Task: estimate the DFT-r2SCAN result for a Zn atom (bonded to 4 O; to 5 O without the defect; 2.33 Å from the defect) at an O vacancy holding one H (charge -1; as H on metal; the missing O was bonded to 2 In and 2 Zn; nearest metals Zn at 2.1 Å, In at 2.2 Å, In at 2.3 Å, Zn at 2.3 Å and Ga at 3.4 Å) in InGaZnO4 in a low-density amorphous state at 5.24 g/cm³ (remark: not checked against measurements; a learned potential made the glass; it may ionize in a larger cell; metals trap two of the electrons, and in HSE06 such forms are almost never as stable as charge +1; without the cell's charged background, about 0.2 eV higher per unit of positive charge; with the core hole its sign may differ).
Answer: initial-state Zn 1s core-level binding energy shift relative to the Zn average in the defect-free film 0.52 eV and Zn 1s binding energy shift without final-state effects, relative to the same atom in the absence of the defect 0.48 eV

Q: What does r2SCAN with HSE06 band edges give for Mn on Ta's site in B-Ta2O5 (C2/c) (remark: less sure for a partly filled d or f shell; the carriers may be the host's own; a charge may not be stable; the host's gap is unsure; this method missed its lab check)?
A: The ε(+2/+1) − Ev is 0.53 eV and the Ec − ε(+2/+1) is 4.21 eV.

Task: estimate the r2SCAN+rVV10//rev-vdW-DF2 result for H2 adsorbed on Mo(110) precovered with 2.7 N(CH3)2 per nm² (1.12 nm² cell) (remark: the same calculation in rev-vdW-DF2 missed its lab check on clean surfaces; an adsorbed state may be short-lived).
Answer: adsorption energy ΔE_ads (exothermic negative) -0.50 eV

Task: estimate the r2SCAN+rVV10//rev-vdW-DF2 result for the reaction AlH(CH2CHCH2)* → Al(CH2CHCH2)* + H* on Al/Rh-terminated RhAl(110) (remark: this method puts whole depositions too far uphill).
Answer: energy of reaction with all species adsorbed separately -0.05 eV

Task: estimate the r2SCAN-D4//ωB97X-D3(BJ) result for the gas-phase dissociative electron attachment e⁻ + TiCpMe3 → TiMe3 + Cp⁻ (remark: not checked against measurements).
Answer: reaction threshold energy from thermochemistry at 0 K 2.04 eV

Task: estimate the DFT-r2SCAN result for migration of the cobalt interstitial in cubic diamond (C) (path: the lowest for long-range travel, charge 0) (remark: a rival form or path lies close; this method missed its lab check).
Answer: lowest principal value of the elastic dipole difference, saddle point minus orientation-averaged ground state (positive = expansive) -26.1 eV, intermediate principal value of the saddle-point elastic dipole tensor relative to the orientation-averaged ground state (positive = expansive) -2.9 eV and largest eigenvalue of ΔPij = Pij(saddle) − ⟨Pij(ground state)⟩ averaged over orientations (positive for lattice expansion) 23.5 eV

Task: estimate the DFT-PBEsol result for a single Rh adatom at an Mn-substituted A-type step of Rh(111), with every second edge atom replaced by Mn (remark: the same calculation in r2SCAN+rVV10 missed its lab check on metal adatoms; the added element's arrangement is assumed; one such structure, met by chance).
Answer: E_ads relative to the isolated atom, incorporated or surface-restructured configuration -6.617 eV

Task: estimate the LAK on r2SCAN geometries result for an In atom (neighbours O at 2.16, 2.17, 2.20, 2.21, 2.28 and 2.29 Å; nearest metal Zn at 3.09 Å; 4.8 Å from the defect) at an O vacancy (charge +1; the missing O was bonded to 1 Ga and 2 Zn; nearest metals Ga at 1.8 Å, Zn at 2.0 Å, Zn at 2.8 Å, Zn at 3.0 Å and Zn at 3.3 Å) in amorphous In-Ga-Zn oxide (In:Ga:Zn = 2:1:1) (remark: a learned potential made the glass; this form is never the stable one in HSE06).
Answer: s-like net spin within the atom's PAW radius 0.001 electrons, spin-up minus spin-down p occupancy of the atom's PAW sphere 0.001 electrons and nd↑ − nd↓ in the atom's PAW sphere 0.001 electrons

Task: estimate the r2SCAN-D4//ωB97X-D3(BJ) result for the reaction HfClBr(g) + e⁻ → HfCl(g) + Br⁻(g) (remark: not checked against measurements).
Answer: reaction threshold energy from thermochemistry at 0 K 1.41 eV

Q: What does PBE0-D3(BJ)//ωB97X-D3(BJ) give for the gas-phase dissociative ionization e⁻ + ZnMe(CH2SiMe3) → Zn(CH2SiMe3) + CH3⁺ + 2 e⁻ (remark: not checked against measurements)?
A: The reaction threshold energy from thermochemistry at 0 K is 13.03 eV.

Task: estimate the ωB97M-V/SMD//B3LYP-D4 result for the solute Si(NH2)3-NHBH2 in liquid H2O (before reaction begins at the bond denoted by the dash).
Answer: WBI of the Si–N bond to the leaving group 0.67, intrinsic atomic orbital partial charge on the central silicon atom 1.75 e, IAO atomic charge on the departing N atom -0.95 e, HOMO energy -9.312 eV and LUMO level (possibly a diffuse orbital) 0.822 eV

Q: What does r2SCAN with HSE06 band edges give for interstitial C in tetragonal PbTiO3 (P4mm) (remark: a lower state may be missing)?
A: The highest stable charge state is 4 e and the lowest stable charge state is -2 e.